Q: What does r2SCAN+rVV10 give for initially clean Cu(111) after adsorption of 1.5 Br atoms per nm² (0.66 nm² slab cell) (remark: from a provisional projection)?
A: The average ICOHP between an added Br atom in an fcc hollow and its 3 bonded Cu neighbors is -1.17 eV and the mean ICOBI per Br–Cu bond for Br adsorbed in an fcc hollow and coordinated to 3 Cu is 0.17.